DFT results

| compound | space group | case | method | remark | result |
|---|---|---|---|---|---|
| low-density a-InGaZnO4 model with ρ = 5.24 g·cm⁻³ | - | Zn atom (bonded to 4 O; 3.94 Å from the defect) at an O vacancy holding one H (charge -1; as H on metal; the missing O was bonded to 1 In, 2 Ga and 1 Zn; nearest metals Zn at 1.6 Å, In at 2.0 Å, Ga at 2.3 Å, In at 3.2 Å and Ga at 3.4 Å) | HSE06 on r²SCAN geometries | such values missed their lab check; a learned potential made the glass; it may ionize in a larger cell; metals trap two of the electrons, and in HSE06 such forms are almost never as stable as charge +1 | ⁶⁷Zn quadrupole coupling constant (C_Q) 23.2 MHz |
| layered hexagonal AlN co-doped with 25 cat% Mg and 25 cat% Ti, held flat | - | fully relaxed Al24Mg12Ti12N48 supercell, one special quasi-random structure | r²SCAN+rVV10 | - | effective coordination number of N 4.6; d_mean(N), bond length 1.993 Å |
| [Si(H2SiO4)(H3SiO4)(OH)2]- (solvent: water) | - | tetrahedral, singlet, ligand bound by 2 O, protonated at O ×5; ligand, in any protonation state: silicate | B3LYP-D4/C-PCM with no outer waters | - | internuclear distance between the most positively charged H and the O bonded to it 0.968 Å; zero-point energy (ZPE) 296.3 kJ mol⁻¹; co-ordination number of the silicon centre 4 |
| fluorinated α-Al2O3(0001), with 15.3 F per nm² | - | reaction Al* + TMEDA(g) → Al(TMEDA)* (TMEDA = tetramethylethylenediamine) at a top Al atom (originally bonded to 3 O and 3 F), 1.37 nm² cell | ωB97M-V//r²SCAN+rVV10 | not checked against measurements; a state may be metastable | ΔE of ligand uptake -0.62 eV |
| the coincidence interface of B20 CoSi(001) with Ru(0001) | - | matched at 5:15 surface cells, rotated by 11.6°, Ru strained by 2.5% and -1.4% | r2SCAN | an idealized interface; the interface was relaxed in a higher electronic state | smallest cross-interface Co-Ru distance 2.32 Å; smallest cross-interface Si-Ru distance 2.28 Å |
| the reaction Co(tmeda)* → Co* + tmeda* on Si-terminated CoSi2(111) | - | tmeda: tetramethylethylenediamine | r²SCAN+rVV10//rev-vdW-DF2 | this method puts whole depositions too far uphill | ΔE_rxn (species adsorbed separately) -0.07 eV |
| a free-standing (001) film of 6 cation layers cut from tetragonal (P42/nmc) Hf0.5Zr0.5O2 | - | indexed on a 3.6 × 3.6 × 5.2 Å cell, Hf and Zr in alternate planes, with 1 NH3 taken up on each face per 26 Å² cell | r²SCAN+rVV10 | not checked against measurements; the film left that phase as it relaxed, and what it became depends on the search | cation interlayer distance d_1,2, counted from the surface and averaged over the two sides of the slab 2.672 Å; cation interlayer distance d_2,3, counted from the surface and averaged over the two sides of the slab 2.683 Å; cation interlayer distance d_3,4, counted from the surface and averaged over the two sides of the slab 2.665 Å |
| Pt on Ir(111) in pseudomorphic registry | - | - | RPBE | the same calculation in r2SCAN+rVV10 missed its lab check on wetting | layer 1 addition energy per atom, relative to the equilibrium bulk metal (negative: wets) -0.36 eV; energy cost per atom of growing monolayer 2 from strain-free bulk metal -0.02 eV; energy cost per atom of growing monolayer 3 from strain-free bulk metal 0.07 eV; change in surface free energy from the first ML at 0 K, with the metal chemical potential set to the bulk metal -0.88 J/m^2; average energy per atom to desorb the whole first monolayer as free atoms 5.19 eV; burial energy per atom of the first monolayer, below the substrate's top layer 0.60 eV |
| gas-phase reaction BMe2(vinyl) → BMe2 + vinyl | - | - | r²SCAN-D4//PBE0-D3(BJ) | not checked against measurements | BDE_298 440.8 kJ mol⁻¹ |
| gas-phase reaction HfCp2Cl2 + NH3 → HfCpCl2(NH2) + CpH | - | - | PBE0-D3(BJ) | not checked against measurements | ΔH_rxn at 298 K 66.9 kJ mol⁻¹; reaction entropy at 298 K and 1 bar 42 J/(mol K) |
| hydrogenated a-SiCN containing 39 atom % H (Si36N22C28H54 supercell) | - | reaction Si-H + H2O → Si-OH + H2 of one molecule with one Si-H bond, at one 1.49 Å bond picked for a low transition state, with the attacked Si bonded to 1 H, 2 N and 1 C, and the leaving H to 1 Si, in the product | r²SCAN+rVV10 | the glass is a bond-switching model | distance from the molecule-derived O to the attacked Si site 1.65 Å |
| elementary step Mo(CH3)F4* + * → MoF4* + CH3* on Mo(110) | - | - | rev-vdW-DF2 | - | transition-state Mo–C bond length for the bond being broken 2.27 Å; imaginary frequency of the transition state (magnitude, rigid slab) 130 cm^-1; net Bader charge on the adsorbate in the activated complex -1.65 e; ΔZPE‡ (forward) -0.05 eV |
| In2NiCa | Cmcm, no. 63 | after r2SCAN structural relaxation, unit cell with a < c < b | LAK | - | ballistic conductance per unit area across the (001) plane 0.604 ×10¹⁵ S/m²; ballistic conductance per unit area across the (100) plane 0.525 ×10¹⁵ S/m²; ballistic conductance per unit area across the (010) plane 0.376 ×10¹⁵ S/m²; ballistic conductance per unit area across the (110) plane 0.514 ×10¹⁵ S/m²; ballistic conductance per unit area across the (101) plane 0.544 ×10¹⁵ S/m²; ballistic conductance per unit area across the (011) plane 0.561 ×10¹⁵ S/m² |
| bare W(110) | - | O atom (in CO; bonded to C, and to 2 W of the surface) of the adsorbed product of the step Mo(CO)6 → Mo(CO)5* + CO*, coverage 0.88 per nm² | PBEsol ΔSCF on r²SCAN+rVV10 geometries | not checked against measurements; the product may have lower forms | O 1s XPS chemical shift (work function of the adsorbate-free surface added) from O bound to C in gas-phase molybdenum hexacarbonyl -2.87 eV |
| gas-phase dissociative electron attachment e⁻ + GaCl2(OSiMe3) → GaCl(OSiMe3)⁻ + Cl | - | - | B2GP-PLYP-D3(BJ)//ωB97X-D3(BJ) | not checked against measurements | minimum energy thermochemically required for the reaction at 0 K 1.37 eV |
| Nb4/Ru(0001) | - | unreacted with the surface | r²SCAN+rVV10 | this method missed its lab check | energy of the heaped or upright form less the flat-lying form 1.93 eV |